Simulation summary

formula & system & method & remark & O 1s XPS peak position on a binding-energy scale zeroed at the adsorbate-free surface's vacuum level and calibrated with one measured line [eV] & ΔBE(O 1s) vs. the substrate peak [eV] \\
\hline
hydroxylated α-Al$_{2}$O$_{3}$(0001) slab carrying 15.3 bridging OH groups per square nanometer of surface & surface O atom (bonded to H and 2 Al, and to Ga of the adsorbate; donating 2 H bonds to O; 0.1 Å above the adsorbate-free surface's top heavy atom) beside intact adsorbed GaEt3, coverage 0.73 per nm² & HSE06 ΔSCF on r²SCAN+rVV10 geometries & its lab check passed, but had no case like this & 535.90 & 1.74 \\
SiO$_{2}$ (amorphous, dried, strained and exposed Si, free OH: 1.4/nm²) & surface O atom (bonded to 2 Si, and to Zr of the adsorbate; 1.4 Å below the adsorbate-free surface's top heavy atom) beside reacted Zr(NEtMe)4 (split into C9H24N3Zr (on O and Si) and C3H8N (on Si)), coverage 0.69 per nm² & PBEsol ΔSCF on r²SCAN+rVV10 geometries & its lab check passed, but had no case like this; one small patch, and a learned potential made the glass; the surface is metastable, as it has a lower form; other products may be lower & 537.77 & -0.41 \\
hydroxylated monoclinic HfO2(-111), with 2.3 terminal OH and 2.3 bridging OH per nm² & surface O atom (bonded to Hf, and to Si of the adsorbate; accepting an H bond from O; level with the adsorbate-free surface's top heavy atom) beside the adsorbed product of the step O-H* + SiPh(OMe)3 → O-SiPh(OMe)2* + MeOH, coverage 0.76 per nm² & PBEsol ΔSCF on r²SCAN+rVV10 geometries & its lab check passed, but had no case like this; the product may have lower forms & 535.29 & -0.06 \\